DFT results

(112̄0) MgCu₂Se₂ surface [R3̄m, no. 166], 11.7 Å thick
functional: HSEsol
calculated band gap: 1.53 eV

Zr₄Pd₄In₂BiSb [I4̄, no. 82]
functional: DFT (PBEsol)
calculated band gap: 0.46 eV